{"compound": "a-HfO2 with 6.7 F/nm²", "system": "reaction MoO2Cl2 → MoO2Cl* + Cl* at a full inhibitor layer of butanethiol (bound by BuSH + F* → C4H9S* + HF; 4.2 per nm²), less one molecule per cell,, A = 1.19 nm² per cell", "method": "r2SCAN+rVV10", "remark": "an unconfirmed saddle; one patch of a glass that a learned potential made; the slab has a lower form", "Bader net atomic charge of the reacting Hf at the saddle point [e]": 2.66, "Bader net atomic charge of the reacting F at the saddle point [e]": -0.77, "Bader net atomic charge of the reacting Mo at the saddle point [e]": 2.48, "Bader net atomic charge of the reacting Cl at the saddle point [e]": -0.66}
{"compound": "bare W(110)", "system": "reaction HfCl4 → HfCl3* + Cl* at a full inhibitor layer of ethanol (bound by EtOH → C2H5O* + ½ H2; 6.7 per nm²), 1.48 nm² cell, gas at 10 Pa", "method": "transition-state theory on r2SCAN+rVV10", "remark": "not checked against measurements; an inhibitor lifts off the surface, over an unknown barrier; from a constrained structure, not a true saddle; includes a rearrangement of the surface; the inhibitors move aside, over an unknown barrier; the top may be a constrained point on the way into the layer; with estimated vibrations", "log10 A (s⁻¹), reaction from the adsorbed state, 250 °C": 11.6}
{"compound": "bare TiN(100)", "system": "reaction Mo(CO)6 → Mo(CO)5* + CO* at a full inhibitor layer of butyltrihydroxysilane (bound by Si(nBu)(OH)3 → SiC4H11O3* + ½ H2; 5.6 per nm²), 1.78 nm² cell, gas at 10 Pa", "method": "transition-state theory on rev-vdW-DF2//r2SCAN+rVV10", "remark": "not checked against measurements; a structure isn't fully relaxed; a surface atom is drawn up, over an unknown barrier; from a constrained structure, not a true saddle; its electronic state is in doubt; the final products' energy is unknown; with estimated vibrations", "log10 of the net rate per site in s⁻¹ at 150 °C, for this reaction in the absence of competing ones": -119.3, "log10 of the net rate per site in s⁻¹ at 250 °C, for this reaction in the absence of competing ones": -96.9, "log10 of the net rate per site in s⁻¹ at 350 °C, for this reaction in the absence of competing ones": -81.6}
{"compound": "bare ruthenium(0001)", "system": "reaction HfCp(NMe2)3 → Hf(C5H5)(NMe2)2* + NMe2* (HfCp(NMe2)3 = (cyclopentadienyl)tris(dimethylamido)hafnium) at a full inhibitor layer of octylphosphonic acid (bound by OctPO3H2 → PC8H18O3* + ½ H2; 5.7 per nm²), A = 1.57 nm², P = 10 Pa", "method": "transition-state theory on optB88-vdW//r2SCAN+rVV10", "remark": "not checked against measurements; a surface atom is drawn up, over an unknown barrier; from a constrained structure, not a true saddle; the final products' energy is unknown; with estimated vibrations", "log10 of the net rate per site in s⁻¹ at 150 °C, for this reaction in the absence of competing ones": -118.4, "log10 of the net rate per site in s⁻¹ at 250 °C, for this reaction in the absence of competing ones": -97.1, "log10 of the net rate per site in s⁻¹ at 350 °C, for this reaction in the absence of competing ones": -82.6}
{"compound": "amorphous SiO2 with 4.1 OH per nm²", "system": "reaction O-[C10H23Si]* + HfCp(NMe2)3 → O-Hf(C5H5)(NMe2)2* + [C10H23Si]NMe2 (HfCp(NMe2)3 = (cyclopentadienyl)tris(dimethylamido)hafnium) at a full inhibitor layer of (dimethylamino)dimethyl(octyl)silane (bound by SiMe2(nOct)(NMe2) + H* → SiC10H23* + C2H7N; 2.8 per nm²), less one molecule per cell,, 1.45 nm² cell, gas at 10 Pa", "method": "transition-state theory on optB88-vdW//r2SCAN+rVV10", "remark": "not checked against measurements; one patch of a glass that a learned potential made; the reference layer relaxed to a lower form; the slab has a lower form; with estimated vibrations", "log10 of the net rate per site in s⁻¹ at 150 °C, for this reaction in the absence of competing ones": -27.7, "log10 of the net rate per site in s⁻¹ at 250 °C, for this reaction in the absence of competing ones": -23.5, "log10 of the net rate per site in s⁻¹ at 350 °C, for this reaction in the absence of competing ones": -20.7}